Simulation summary

| compound | system | functional | Hirshfeld charge on the Sc atom [e] | least positive Hirshfeld charge on one Cl atom [e] | most positive Hirshfeld charge on one Cl atom [e] | Hirshfeld charge on the tetrahydrofuran ligand [e] |
|---|---|---|---|---|---|---|
| gaseous ScCl3(thf) | name: trichloro(tetrahydrofuran)scandium | ωB97X-D3(BJ) | 0.47 | -0.28 | -0.27 | 0.35 |